First-principles data

BiZrO4 (P-1) by DFT (r2SCAN) → r2SCAN-BTE phonon thermal conductivity at 300 K, maximised over all directions 2.51 W/(m K), lattice thermal conductivity enhancement on isotopic purification at 300 K (r2SCAN) 0.11 %
In2CS (I-42d) by DFT (r2SCAN) → r2SCAN-BTE phonon thermal conductivity at 300 K, maximised over all directions 16.65 W/(m K)
ZrOSe (P2_13) by DFT (r2SCAN) → r2SCAN-BTE phonon thermal conductivity at 300 K, maximised over all directions 8.10 W/(m K)
Cu2ZnSiSe4 (copper zinc silicon selenide) (Pmn2_1) by DFT (r2SCAN) → r2SCAN-BTE phonon thermal conductivity at 300 K, maximised over all directions 5.45 W/(m K)
Cd4BeTe5 (Imm2), temperature: 300 by r²SCAN+rVV10 → r2SCAN-BTE phonon thermal conductivity at 300 K, maximised over all directions 3.67 W/(m K), lattice contribution to the thermal conductivity at 300 K (directional average, single isotope per element, r2SCAN + BTE) 3.26 W/(m K), four-phonon (4ph) share of scattering among the phonons responsible for heat transport at 300 K from the Peierls–Boltzmann equation in r2SCAN 23.4 %, cutoff MFP giving half of the total lattice thermal conductivity at 300 K by the BTE with the r2SCAN meta-GGA 139.7 nm, r2SCAN phonon thermal conductivity in the a direction at 300 K from Boltzmann transport theory 3.67 W/(m K), phonon thermal conductivity along b at 300 K from r²SCAN Boltzmann transport calculations 2.85 W/(m K)
Na2PdO2 (Immm) by r²SCAN+rVV10 → r2SCAN-BTE phonon thermal conductivity at 300 K, maximised over all directions 48.09 W/(m K)
Mg2Ge3O8 (C2/m) by DFT (r2SCAN) → r2SCAN-BTE phonon thermal conductivity at 300 K, maximised over all directions 24.61 W/(m K)
Cu2ZnIn2S5 (Cm) by DFT (r2SCAN) → r2SCAN-BTE phonon thermal conductivity at 300 K, maximised over all directions 8.69 W/(m K), lattice thermal conductivity enhancement on isotopic purification at 300 K (r2SCAN) 0.5 %
Na3TeF (Pm-3m) by DFT (r2SCAN) → r2SCAN-BTE phonon thermal conductivity at 300 K, maximised over all directions 1.77 W/(m K)
Sc2In4O9 (P-3c1), temperature: 300 by DFT (r2SCAN) → r2SCAN-BTE phonon thermal conductivity at 300 K, maximised over all directions 10.20 W/(m K), lattice contribution to the thermal conductivity at 300 K (directional average, single isotope per element, r2SCAN + BTE) 10.12 W/(m K), four-phonon (4ph) share of scattering among the phonons responsible for heat transport at 300 K from the Peierls–Boltzmann equation in r2SCAN 4.7 %, cutoff MFP giving half of the total lattice thermal conductivity at 300 K by the BTE with the r2SCAN meta-GGA 124.7 nm, r2SCAN phonon thermal conductivity in the a direction at 300 K from Boltzmann transport theory 9.97 W/(m K), phonon thermal conductivity along b at 300 K from r²SCAN Boltzmann transport calculations 9.97 W/(m K)
CuAl2AsSe2 (I-4m2), temperature: 300, grain: 1 by DFT (r2SCAN) → r2SCAN-BTE phonon thermal conductivity at 300 K, maximised over all directions 10.00 W/(m K), lattice contribution to the thermal conductivity at 300 K (directional average, single isotope per element, r2SCAN + BTE) 8.31 W/(m K), four-phonon (4ph) share of scattering among the phonons responsible for heat transport at 300 K from the Peierls–Boltzmann equation in r2SCAN 16.6 %, cutoff MFP giving half of the total lattice thermal conductivity at 300 K by the BTE with the r2SCAN meta-GGA 88.6 nm, r2SCAN phonon thermal conductivity in the a direction at 300 K from Boltzmann transport theory 10.00 W/(m K), phonon thermal conductivity along b at 300 K from r²SCAN Boltzmann transport calculations 10.00 W/(m K)
Zn2GeS4 (I-42m) by DFT (r2SCAN) → r2SCAN-BTE phonon thermal conductivity at 300 K, maximised over all directions 16.82 W/(m K)
SrTiTeO6 (P312) by DFT (r2SCAN) → r2SCAN-BTE phonon thermal conductivity at 300 K, maximised over all directions 6.88 W/(m K)
orthorhombic silicon disulfide (Ibam) by r²SCAN+rVV10 → r2SCAN-BTE phonon thermal conductivity at 300 K, maximised over all directions 35.25 W/(m K)
SrCaLaBiO6 (Pc) by r²SCAN+rVV10 → r2SCAN-BTE phonon thermal conductivity at 300 K, maximised over all directions 2.83 W/(m K)
AgCuGa2Te2Se2 (C2) by r²SCAN+rVV10 → r2SCAN-BTE phonon thermal conductivity at 300 K, maximised over all directions 2.51 W/(m K)
Ag2InAlSe2S2 (C2) by DFT (r2SCAN) → r2SCAN-BTE phonon thermal conductivity at 300 K, maximised over all directions 0.64 W/(m K)
Ba3AsP2 (P-62m) by r²SCAN+rVV10 → r2SCAN-BTE phonon thermal conductivity at 300 K, maximised over all directions 1.91 W/(m K)
ordered MgTe0.75S0.25 (Pmm2) by r²SCAN+rVV10 → r2SCAN-BTE phonon thermal conductivity at 300 K, maximised over all directions 9.53 W/(m K)
Ga4SnO8 (C2/m) by DFT (r2SCAN) → r2SCAN-BTE phonon thermal conductivity at 300 K, maximised over all directions 20.32 W/(m K)
BeTe (beryllium telluride) (F-43m) by DFT (r2SCAN) → r2SCAN-BTE phonon thermal conductivity at 300 K, maximised over all directions 77.62 W/(m K), lattice thermal conductivity enhancement on isotopic purification at 300 K (r2SCAN) 98.0 %
Sm5Pt2Te2 (Cmcm), temperature: 300 by DFT (r2SCAN) (remark: without scattering by electrons; metallic, and in good metals electrons carry most of the heat; the lattice part leaves out scattering by electrons, so may be too high) → r2SCAN-BTE phonon thermal conductivity at 300 K, maximised over all directions 1.44 W/(m K), lattice contribution to the thermal conductivity at 300 K (directional average, single isotope per element, r2SCAN + BTE) 1.07 W/(m K), r2SCAN phonon thermal conductivity in the a direction at 300 K from Boltzmann transport theory 1.44 W/(m K), phonon thermal conductivity along b at 300 K from r²SCAN Boltzmann transport calculations 0.99 W/(m K), lattice thermal conductivity along [001] at 300 K obtained by solving the BTE with r2SCAN force constants 0.74 W/(m K)
Ba3Al3P5 (R-3c) by r²SCAN+rVV10 → r2SCAN-BTE phonon thermal conductivity at 300 K, maximised over all directions 1.63 W/(m K)
ZrVCl6 (P-31c), temperature: 300 by r²SCAN+D3 (remark: without scattering by spins) → r2SCAN-BTE phonon thermal conductivity at 300 K, maximised over all directions 3.05 W/(m K), lattice contribution to the thermal conductivity at 300 K (directional average, single isotope per element, r2SCAN + BTE) 2.29 W/(m K), r2SCAN phonon thermal conductivity in the a direction at 300 K from Boltzmann transport theory 3.05 W/(m K), phonon thermal conductivity along b at 300 K from r²SCAN Boltzmann transport calculations 3.05 W/(m K), lattice thermal conductivity along [001] at 300 K obtained by solving the BTE with r2SCAN force constants 0.70 W/(m K)
HgGa4Sb4Te (Cm), temperature: 300 by r²SCAN+rVV10 → r2SCAN-BTE phonon thermal conductivity at 300 K, maximised over all directions 4.39 W/(m K), lattice contribution to the thermal conductivity at 300 K (directional average, single isotope per element, r2SCAN + BTE) 3.19 W/(m K), four-phonon (4ph) share of scattering among the phonons responsible for heat transport at 300 K from the Peierls–Boltzmann equation in r2SCAN 22.0 %, cutoff MFP giving half of the total lattice thermal conductivity at 300 K by the BTE with the r2SCAN meta-GGA 39.3 nm, r2SCAN phonon thermal conductivity in the a direction at 300 K from Boltzmann transport theory 2.74 W/(m K), phonon thermal conductivity along b at 300 K from r²SCAN Boltzmann transport calculations 4.39 W/(m K)
ordered MgSn0.5Si0.5As2 (I-4) by DFT (r2SCAN) → r2SCAN-BTE phonon thermal conductivity at 300 K, maximised over all directions 14.51 W/(m K)
RbCd4P3 (P4/mmm) by r²SCAN+rVV10 → r2SCAN-BTE phonon thermal conductivity at 300 K, maximised over all directions 1.59 W/(m K)
ordered Mg0.25Hg0.5Zn0.25S (I-4) by r²SCAN+rVV10 → r2SCAN-BTE phonon thermal conductivity at 300 K, maximised over all directions 0.87 W/(m K)
wurtz-stannite Ag2CdSiS4 by DFT (r2SCAN) → r2SCAN-BTE phonon thermal conductivity at 300 K, maximised over all directions 0.85 W/(m K)
BiIrS (P213) by r²SCAN+rVV10 → r2SCAN-BTE phonon thermal conductivity at 300 K, maximised over all directions 18.72 W/(m K)
In6S7 (hexaindium heptasulfide) (P2_1/m) by r²SCAN+rVV10 → r2SCAN-BTE phonon thermal conductivity at 300 K, maximised over all directions 1.28 W/(m K)
GeMoO4 (C2/m), temperature: 300 by DFT (r2SCAN) (remark: without scattering by electrons) → r2SCAN-BTE phonon thermal conductivity at 300 K, maximised over all directions 35.12 W/(m K), lattice contribution to the thermal conductivity at 300 K (directional average, single isotope per element, r2SCAN + BTE) 31.96 W/(m K), r2SCAN phonon thermal conductivity in the a direction at 300 K from Boltzmann transport theory 27.30 W/(m K), phonon thermal conductivity along b at 300 K from r²SCAN Boltzmann transport calculations 35.12 W/(m K), lattice thermal conductivity along [001] at 300 K obtained by solving the BTE with r2SCAN force constants 29.38 W/(m K)